DFT results

| formula | space group | system | functional | remark | result | measured |
|---|---|---|---|---|---|---|
| Ga4InSb5 | Imm2, orthorhombic | - | HSE06 | - | average volume per atom 30.1 Å^3/atom | - |
| theta-Al2O3 | C2/m | - | PBEsol | - | lowest Γ-point phonon frequency excluding acoustic modes (imaginary reported as negative) 186.0 cm-1; mean κ_lat (T = 300 K) 34.59 W/mK; isotopically pure lattice thermal conductivity κ_pure at 300 K, averaged over x, y and z 34.65 W/mK | Al2O3 (phase not stated): thermal conductivity 40 W/(m K) (single crystal, 300 K) |
| In5P2Sb3 | R3m, rhombohedral | - | r2SCAN | - | ρ_calc 5.312 g/cm³; average nearest-neighbour interatomic distance 2.670 Å; lattice parameter a 4.452 Å; c lattice constant 54.71 Å; ⟨d⟩ from the In site to its 4 NNs 2.732 Å | - |
| Ca2AgGa | Fm-3m | - | HSE12s | - | C44 33.12 GPa; VRH Poisson's ratio 0.255; polycrystalline P-wave velocity 3.982 km s⁻¹; aggregate shear-wave velocity VS 2.283 km s⁻¹; elastic Debye temperature θD 255.5 K | - |
| K2SeI4 | I4/mmm | - | PET-MAD-S 1.6+D3(BJ) (machine-learned potential) | - | average volume per atom 41.2 Å^3/atom | - |
| SiSbSe3 | R-3, rhombohedral | - | rVV10 | doubtful: the gap is so narrow that the bands may be inverted | me* 0.11 m_0 | - |
| WMo2Si6 | C222, orthorhombic | - | PBEsol | - | enthalpy of formation -0.51 eV per atom | - |
| AgAlTe2 | Pmn2_1, orthorhombic | - | PET-OMat-S (machine-learned potential) | without LO-TO splitting | highest-frequency Γ mode without LO–TO splitting 336 cm-1 | - |
| La2ZnHgHf2As6 | Pm, monoclinic | - | HSE06 | doubtful: the cell and its end members may not have kept one structure | mixing energy relative to LaZnHfAs3 and LaHgHfAs3 in the P21/m structure -0.426 meV per atom | - |
| Si2S3Se | P1, triclinic | - | LDA | - | theoretical band gap Eg 2.28 eV | - |
| Ta2WMoP4 | Amm2 | - | MS1 | - | DOS near EF (about ±0.2 eV) 0.362 states/eV per atom | - |
| KRbAl2Te4 | P2/m, monoclinic | - | PBEsol | without LO-TO splitting | highest-frequency Γ mode without LO–TO splitting 362 cm-1 | - |
| In2ZnGeN4 | Pm | on the lattice of In2ZnSnN4 | r2SCAN | - | lowest Γ-point phonon frequency excluding acoustic modes (imaginary reported as negative) 95.52 cm-1 | - |
| Ca2CrSbO6 | C2/m, monoclinic | - | PBEsol | without LO-TO splitting | highest-frequency Γ mode without LO–TO splitting 722 cm-1 | - |
| HgGaSSe | R3m, rhombohedral | - | HSE06+D3(BJ) | - | enthalpy of formation -0.20 eV per atom | - |
| NbNi4 | I4/m, tetragonal | - | HISS | - | DOS near EF (about ±0.2 eV) 0.535 states/eV per atom | - |